Calculated properties

Task: estimate the G0W0@ωB97X-D3(BJ)//ωB97X-D3(BJ) result for gaseous NbCl5(C2H4) (name: pentachloro(ethylene)niobium) (remark: not checked against measurements).
Answer: electron binding energy of occupied level 13, numbered downward from the highest with degenerate levels taken together 24.6 eV, electron binding energy of occupied level 14, numbered downward from the highest with degenerate levels taken together 25.4 eV and electron binding energy of occupied level 15, numbered downward from the highest with degenerate levels taken together 25.4 eV

Task: estimate the HSE06 at r2SCAN's lattice result for a Ta_Zr-H_i pair in monoclinic zirconium oxide (charge -1, C1 symmetry, local vibrational mode: the 2nd highest of 3).
Answer: harmonic wavenumber 1273 1/cm

Q: What does LAK on r2SCAN geometries give for an O atom (neighbours Ga at 1.85 Å (which has 4 O), Ga at 1.89 Å (3 O), Ga at 1.97 Å (5 O); 2.77 Å from the defect) at an O vacancy holding one H (charge 0; as H on metal; the missing O was bonded to 3 Ga; nearest metals Ga at 1.6 Å, Ga at 2.0 Å, Ga at 2.1 Å, Zn at 3.2 Å and Zn at 3.3 Å) in amorphous Ga-Zn mixed oxide with a molar Ga-to-Zn ratio of 1:1 (remark: not checked against measurements; a learned potential made the glass; it may ionize in a larger cell; this form is never the stable one in HSE06)?
A: The ¹⁷O isotropic hyperfine coupling constant is -77.0 MHz, the principal ¹⁷O HFCC (smallest in magnitude) is -63.0 MHz, the principal ¹⁷O HFCC (middle in magnitude) is -64.0 MHz and the largest-magnitude ¹⁷O A-tensor principal component is -105 MHz.

Task: estimate the r2SCAN on HSE06 geometries result for a W_Hf-V_Hf pair in monoclinic hafnium dioxide (P21/c, no. 14) (charge -1, spin 1/2, about C1 symmetry, nucleus: O with 2 Hf at 2.11 to 2.22 Å, with the most spin) (remark: this charge is never the stable one; in a test radical the isotropic part was over 25% off the all-electron value).
Answer: isotropic ¹⁷O hyperfine constant A_iso -94.6 MHz and A_dip(¹⁷O) (A∥ = A_iso + 2A_dip) -125 MHz

Q: What does DFT-HSE06 give for a Cd_Ga-Cd_Ga pair in GaN (gallium(III) nitride) (charge -1, spin 1/2, about Cs symmetry, nucleus: Ga with 4 N at 1.89 to 1.95 Å, 1.89 Å from the atom with the most spin, mean of 2 alike) (remark: the isotropic part lacks core polarization)?
A: The Fermi contact term for ⁶⁹Ga is -82.4 MHz and the axial hyperfine coupling constant b of ⁶⁹Ga (with A∥ = a + 2b) is -1.45 MHz.

Task: estimate the PBEsol on HSE06 geometries result for a H_i center in Ge (germanium) (at the measured lattice, charge 0, spin 1/2, about D3d symmetry, nucleus: Ge with 1 H at 1.68 Å and 3 Ge at 2.41 to 2.42 Å, with the most spin, mean of 2 alike) (remark: this charge is never the stable one; probably depends on the cell's size).
Answer: spin density integrated over the atom's Voronoi cell 0.047 electrons

Task: estimate the transition-state theory on r2SCAN+rVV10 result for a single W adatom on Al(111) with Mg in a quarter of its top layer (remark: not checked against measurements; the adatom is metastable, as it's lower once it enters or rearranges the surface; functionals disagree on its spin; the added element's arrangement is assumed; the prefactor is assumed, and may be tenfold off).
Answer: per-path rate constant for hopping in the lowest-barrier direction at 25 °C 2000 s⁻¹, per-path rate constant for hopping in the lowest-barrier direction at 100 °C 200000 s⁻¹, per-path rate constant for hopping in the lowest-barrier direction at 250 °C 4.2e+07 s⁻¹ and per-path rate constant for hopping in the lowest-barrier direction at 400 °C 8.7e+08 s⁻¹

Task: estimate the r2SCAN+rVV10//rev-vdW-DF2 result for bromine transfer from SiH2Br2* to the Sc/Si-terminated ScSi(010) surface (c < a < b axis convention) to give SiH2Br* and Br* (remark: the same calculation in rev-vdW-DF2 missed its lab check; an adsorbate has partly split; it probably has a faster way to split; no saddle was found on the path).
Answer: maximum energy along the proposed reaction path, relative to the adsorbed reactant 0.00 eV

Q: What does HSE06 at r2SCAN's lattice give for a Be_In-Si_In pair in InP (indium(III) phosphide) (charge 0, Cs symmetry, local vibrational mode: the 2nd highest of 12 found about its light atoms) (remark: further local modes may be missing; the cell may be too small)?
A: The ω_harm (64-site cell, 1 k-point) is 456 1/cm.

Q: What does HSE06 ΔSCF on r2SCAN+rVV10 geometries give for an O atom (bonded to C and Ti) of intact adsorbed Ti(OiPr)4 on clean α-Al2O3(0001) (at a coverage of 0.73/nm²) (remark: not checked against measurements)?
A: The core-level O 1s binding-energy shift relative to O bonded to C and Ti in gaseous Ti(OiPr)4 is -0.11 eV.

Q: What does DFT-HSE06 give for an Ag_Ga center in GaAs (gallium(III) arsenide) (total magnetization (μB): 1 for q = -1, 0 for q = -2) (remark: from an extrapolated curve; such barriers missed their lab check, and real ones can be far lower)?
A: The classical barrier to hole trapping by the defect in charge state -2, from configuration-coordinate curves is 0.63 eV.

Task: estimate the DFT-r2SCAN result for a Ga atom (bonded to 5 O and 1 H; to 6 O without the defect; 2.07 Å from the defect) at an O vacancy holding two H (charge 0; as two H on metals; the missing O was bonded to 3 Ga; nearest metals Ga at 2.0 Å, Ga at 2.1 Å, Ga at 2.5 Å, Ga at 3.4 Å and In at 3.5 Å) in amorphous In-Ga mixed oxide with a molar In-to-Ga ratio of 1:5 (remark: such values missed their lab check; a learned potential made the glass; the sign means little, as η is near 1).
Answer: gallium-71 quadrupolar coupling C_Q 10.6 MHz and electric field gradient asymmetry parameter 0.92

Task: estimate the HSE06 on r2SCAN geometries result for an O atom (bonded to 2 In and 2 Zn at 2.04 to 2.24 Å) in amorphous In-Zn mixed oxide with a molar In-to-Zn ratio of 2:1 (pristine, quenched model 7) (remark: such values missed their lab check; a learned potential made the glass).
Answer: nuclear quadrupole coupling constant C_Q of ¹⁷O 1.85 MHz

Q: What does HSE06-D3(BJ) on r2SCAN+rVV10 geometries give for one S atom on free-standing monolayer h-BN with a four-atom hole (one N and its three neighbours) whose 6 rim atoms each carry one H (remark: barely checked against measurements)?
A: The energy released on binding the free atom at its most stable site is 1.18 eV and the change in adsorption energy from the pristine sheet to the deepest site, negative if more strongly bound is -0.40 eV.

Q: What does DFT (LDA) give for P42/nmc tetragonal ZrO2, La on 12.5% of cation sites, compensating O vacancies on 3.12% of O sites (Zr28La4O62 SQS supercell, one configuration, matched to the polar phase's (111) plane at +2% biaxial strain, own lowest-energy orientation) (remark: the same calculation in r2SCAN+rVV10 missed its lab check; the tetragonal cell is distorted, and is tetragonal only on average)?
A: The total energy referenced to the monoclinic film is -73.8 meV per formula unit.

Task: estimate the DFT (LDA) result for wurtzite-type AlN with calcium substituted on 16.7% and zirconium on 16.7% of the cation sites ((0001) film under -3% biaxial strain, one quasirandom Al32Ca8Zr8N48 supercell, lowest of the unconstrained polarization-reversal paths found, 48 f.u. reversed) (remark: not checked against measurements).
Answer: polarization reversal barrier 40.7 meV per formula unit

Task: estimate the TASK result for near-interface V_O in a HfO2/SiO2/Si(001) heterostructure (1.8 Å into amorphous HfO2 from interface 3 (the second SiO2/HfO2 interface), site bonded to 3 Hf) (remark: one site in one model; a lower structure may be missing; the same calculation in HSE06 missed its lab check).
Answer: (+2/+1) charge transition level above the Si VBM 0.76 eV

Task: estimate the optB88-vdW//rev-vdW-DF2 result for the reaction HfCp2(NH)Cl2* → HfCp2Cl2* + NH* on Hf/N-terminated HfN(100) (remark: the same calculation in rev-vdW-DF2 missed its lab check; only an estimate, as no saddle converged).
Answer: Ea from the adsorbed reactant 2.82 eV

Q: What does a mean-field microkinetic model on rev-vdW-DF2 (worse than guessing on published processes) give for thermal ALD of Ru on Ru(0001) from Ru(Me-amd)2(CO)2, then AlH3(N(CH3)3) (doses: 10 Pa for 2 s then 100 Pa for 10 s, with 5 s purges, Me-amd: N,N'-dimethylacetamidinate) (remark: this model missed its lab check; the precursor already loosens a ligand as it lands; the model has no sink for the precursor's carbon, so any that stays limits growth; by-products leave only because the model's crowding weakens their binding; the cycles deposit an excess of the co-reactant's metal, off the film's composition, with solid AlN favoured; the co-reactant alone keeps depositing its own metal)?
A: The net Ru growth per cycle at 400 °C is 0.22 atoms/nm².

Q: What does r2SCAN-D4//ωB97X-D3(BJ) give for the reactant complex of the gas-phase ligand exchange ScCp2Cl + Al(CH3)3 → Sc(CH3)CpCl + Al(CH3)2Cp (singlet) (remark: not checked against measurements)?
A: The enthalpy change from the free reactants at 298 K is -112.9 kJ/mol.

Q: What does HISS give for interstitial O near the Si(001)/Al2O3 interface (1.9 Å into the Si from interface 2, the lower (001) face of Si against Al2O3, bonded to 2 Si at charge 0, bonded to 2 Si at charge -2, Fermi level at the VBM of Si, against O2 molecules) (remark: one site in one model; not checked against measurements)?
A: The formation energy (q = 0) is -3.39 eV.

Task: estimate the DFT-r2SCAN result for an O atom (bonded to 1 In and 2 Ga; 3.64 Å from the defect) at interstitial H (charge +1; as a hydroxyl; nearest metals Ga at 2.5 Å, Ga at 2.5 Å, Ga at 2.8 Å, Ga at 2.8 Å and In at 3.0 Å) in amorphous In-Ga-Zn oxide (In:Ga:Zn = 1:4:1) (remark: not checked against measurements; a learned potential made the glass; without the cell's charged background, about 0.2 eV higher per unit of positive charge; with the core hole its sign may differ).
Answer: initial-state ΔBE(O 1s) vs. the O mean in the defect-free film -0.15 eV and O 1s BE shift (initial state only, same atom, defective minus pristine) 0.14 eV

Task: estimate the LC-ωPBE-D3(BJ)/SMD//B3LYP-D4 with no outer waters result for the aqueous ligand substitution [TeO(OH)2(H2O)] + H3PO4 → [Te(H2PO4)(OH)3] + H2O (ligand, in any protonation state: phosphate) (remark: not checked against measurements, and ωB97M-V/SMD's mean absolute error on binding constants is 9.3 log units).
Answer: decadic logarithm of Keq at 25 °C 4.6

Task: estimate the DFT-r2SCAN result for an O_C-H_i pair in 4H-carborundum (C(h) site, total magnetization 0 μ_B (q = +3) and 1 μ_B (q = +2)) (remark: one charge is never the lowest (negative U); the pair isn't bound at some charges; such values missed their lab check).
Answer: Franck–Condon shift dFC in charge state +3, from the geometry of charge state +2 0.91 eV and Franck–Condon shift dFC in charge state +2, from the geometry of charge state +3 0.70 eV